Computed values

Within HSE06 on r²SCAN geometries, a Ga atom (neighbours O at 1.85, 1.88 and 1.90 Å; nearest metal Ga at 3.14 Å; 1.73 Å from the defect) with the most spin in its sphere at an O vacancy (charge +1; the missing O was bonded to 2 Ga and 1 Zn; nearest metals Ga at 1.7 Å, Ga at 2.2 Å, Ga at 3.1 Å, Zn at 3.3 Å and Zn at 3.4 Å) in non-crystalline In–Ga–Zn oxide with [In]:[Ga]:[Zn] = 1:1:2 (remark: a learned potential made the glass; this form is never the stable one in HSE06) is found to have an integrated s spin density within the atom's PAW sphere of 0.080 electrons, a p spin population ρ_p inside the atom's PAW sphere of 0.076 electrons and a d contribution to the atomic spin moment inside the PAW sphere of 0.011 electrons.

Within HSE06 on r²SCAN geometries, an In atom (neighbours O at 2.00, 2.08, 2.14, 2.15 and 2.65 Å; nearest metal In at 3.11 Å; 4.82 Å from the defect) at an O vacancy (charge +1; the missing O was bonded to 2 Ga and 3 Zn; nearest metals Ga at 1.6 Å, Zn at 2.3 Å, Zn at 2.4 Å, Ga at 2.4 Å and Zn at 2.4 Å) in a-InGaZnO4 at a low density of 5.53 g/cm³ (remark: a learned potential made the glass; this form is never the stable one in HSE06) is found to have an integrated s spin density within the atom's PAW sphere of 0.002 electrons, a p spin population ρ_p inside the atom's PAW sphere of 0.001 electrons and a d contribution to the atomic spin moment inside the PAW sphere of 0.000 electrons.

A Ga atom (neighbours O at 1.90, 1.92, 1.95, 1.96 and 2.09 Å; nearest metal Ga at 2.80 Å; 2.12 Å from the defect) at an O vacancy (charge +1; the missing O was bonded to 3 Ga and 1 Zn; nearest metals Ga at 1.7 Å, Ga at 2.1 Å, Ga at 2.1 Å, Zn at 2.7 Å and Ga at 3.5 Å) in a-Ga-Zn-O (cation ratio Ga:Zn = 5:1) was studied in LAK on r²SCAN geometries (remark: a learned potential made the glass; this form is never the stable one in HSE06), where its integrated s spin density within the atom's PAW sphere equals 0.001 electrons, its p spin population ρ_p inside the atom's PAW sphere equals 0.004 electrons and its d contribution to the atomic spin moment inside the PAW sphere equals 0.005 electrons.

Within HSE06 on r²SCAN geometries, an O atom (neighbours Zn at 1.98 Å (which has 4 O), Ga at 2.00 Å (3 O), Zn at 2.06 Å (4 O), Zn at 2.31 Å (4 O); 4.35 Å from the defect) at an O vacancy holding one H (charge 0; as H on metal; the missing O was bonded to 1 Ga and 3 Zn; nearest metals Zn at 1.7 Å, Zn at 1.9 Å, Zn at 2.3 Å, Ga at 2.7 Å and Zn at 3.3 Å) in a-Ga-Zn-O (cation ratio Ga:Zn = 1:2) (remark: a learned potential made the glass; this form is never the stable one in HSE06) is found to have an integrated s spin density within the atom's PAW sphere of 0.017 electrons and a p spin population ρ_p inside the atom's PAW sphere of 0.087 electrons.

Within r2SCAN meta-GGA, an O atom (neighbours Ga at 1.87 Å (which has 4 O), Zn at 1.89 Å (4 O), Zn at 1.96 Å (3 O); 2.84 Å from the defect) at an O vacancy (charge +1; the missing O was bonded to 1 In and 2 Zn; nearest metals Zn at 1.8 Å, In at 1.9 Å, Zn at 1.9 Å, Zn at 2.9 Å and In at 3.0 Å) in non-crystalline In–Ga–Zn oxide with [In]:[Ga]:[Zn] = 1:1:4 (remark: a learned potential made the glass; this form is never the stable one in HSE06) is found to have an integrated s spin density within the atom's PAW sphere of 0.003 electrons and a p spin population ρ_p inside the atom's PAW sphere of 0.062 electrons.

Within LAK on r²SCAN geometries, a Ga atom (neighbours O at 1.89, 1.94, 1.99 and 2.04 Å; nearest metal Ga at 2.94 Å; 2.64 Å from the defect) with the most spin in its sphere at an O vacancy holding one H (charge 0; as H on metal; the missing O was bonded to 3 Ga; nearest metals Ga at 1.8 Å, Ga at 2.0 Å, Ga at 2.6 Å, Ga at 2.7 Å and Ga at 3.0 Å) in amorphous Ga2O3 (remark: a learned potential made the glass; it may ionize in a larger cell; this form is never the stable one in HSE06) is found to have an integrated s spin density within the atom's PAW sphere of 0.140 electrons, a p spin population ρ_p inside the atom's PAW sphere of 0.071 electrons and a d contribution to the atomic spin moment inside the PAW sphere of 0.005 electrons.

A Zn atom (neighbours O at 1.88, 1.97 and 2.03 Å; nearest metal Ga at 2.74 Å; 1.54 Å from the defect) at an O vacancy (charge +1; the missing O was bonded to 2 Ga and 1 Zn; nearest metals Zn at 1.5 Å, Ga at 1.8 Å, Ga at 3.0 Å, Ga at 3.1 Å and Ga at 3.3 Å) in a-Ga-Zn-O (cation ratio Ga:Zn = 1:1) was studied in HSE06 on r²SCAN geometries (remark: a learned potential made the glass; this form is never the stable one in HSE06), where its integrated s spin density within the atom's PAW sphere equals 0.039 electrons, its p spin population ρ_p inside the atom's PAW sphere equals 0.040 electrons and its d contribution to the atomic spin moment inside the PAW sphere equals 0.011 electrons.

An O atom (neighbours Ga at 1.83 Å (which has 3 O), Ga at 1.83 Å (4 O), In at 2.19 Å (5 O); 3.41 Å from the defect) at an O vacancy holding one H (charge 0; as H on metal; the missing O was bonded to 1 In and 2 Ga; nearest metals Ga at 1.6 Å, Ga at 1.9 Å, In at 2.5 Å, Zn at 3.3 Å and In at 3.5 Å) in amorphous In-Ga-Zn oxide (In:Ga:Zn = 1:3:2) was studied in HSE06 on r²SCAN geometries (remark: a learned potential made the glass; it may ionize in a larger cell; this form is never the stable one in HSE06), where its integrated s spin density within the atom's PAW sphere equals 0.005 electrons and its p spin population ρ_p inside the atom's PAW sphere equals 0.048 electrons.

Within LAK on r²SCAN geometries, a Zn atom (neighbours O at 1.91, 1.94 and 2.04 Å; nearest metal In at 2.79 Å; 1.73 Å from the defect) at an O vacancy (charge +1; the missing O was bonded to 2 In and 2 Zn; nearest metals Zn at 1.7 Å, In at 2.1 Å, Zn at 2.3 Å, In at 2.4 Å and In at 3.8 Å) in non-crystalline In–Ga–Zn oxide with [In]:[Ga]:[Zn] = 3:1:1 (remark: a learned potential made the glass; it may ionize in a larger cell; this form is never the stable one in HSE06) is found to have an integrated s spin density within the atom's PAW sphere of 0.040 electrons, a p spin population ρ_p inside the atom's PAW sphere of 0.050 electrons and a d contribution to the atomic spin moment inside the PAW sphere of 0.011 electrons.

A Zn atom (neighbours O at 1.84, 1.92 and 1.93 Å; nearest metal Ga at 3.06 Å; 2.03 Å from the defect) at an O vacancy (charge +1; the missing O was bonded to 1 In, 1 Ga and 1 Zn; nearest metals Ga at 1.9 Å, Zn at 2.0 Å, In at 2.9 Å, Ga at 3.1 Å and Ga at 3.2 Å) in non-crystalline In–Ga–Zn oxide with [In]:[Ga]:[Zn] = 1:2:1 was studied in r2SCAN meta-GGA (remark: a learned potential made the glass; this form is never the stable one in HSE06), where its integrated s spin density within the atom's PAW sphere equals 0.010 electrons, its p spin population ρ_p inside the atom's PAW sphere equals 0.024 electrons and its d contribution to the atomic spin moment inside the PAW sphere equals 0.015 electrons.

An In atom (neighbours O at 2.05, 2.12, 2.16, 2.19 and 2.23 Å; H at 2.02 Å; nearest metal Zn at 3.01 Å; 2.02 Å from the defect) at interstitial H (charge 0; as H on metal; nearest metals Zn at 1.8 Å, Zn at 1.9 Å, In at 2.0 Å, Zn at 2.4 Å and Ga at 3.2 Å) in non-crystalline In–Ga–Zn oxide with [In]:[Ga]:[Zn] = 2:1:1 was studied in LAK on r²SCAN geometries (remark: a learned potential made the glass; this form is never the stable one in HSE06), where its integrated s spin density within the atom's PAW sphere equals -0.004 electrons, its p spin population ρ_p inside the atom's PAW sphere equals 0.002 electrons and its d contribution to the atomic spin moment inside the PAW sphere equals 0.015 electrons.

A Zn atom (neighbours O at 1.86, 1.88 and 2.05 Å; nearest metal Zn at 2.95 Å; 2.16 Å from the defect) at an O vacancy (charge +1; the missing O was bonded to 1 Ga and 2 Zn; nearest metals Ga at 1.8 Å, Zn at 2.0 Å, Zn at 2.2 Å, In at 2.9 Å and Ga at 3.4 Å) in amorphous In-Ga-Zn oxide (In:Ga:Zn = 5:1:3) was studied in r2SCAN meta-GGA (remark: a learned potential made the glass; this form is never the stable one in HSE06), where its integrated s spin density within the atom's PAW sphere equals 0.004 electrons, its p spin population ρ_p inside the atom's PAW sphere equals 0.012 electrons and its d contribution to the atomic spin moment inside the PAW sphere equals 0.010 electrons.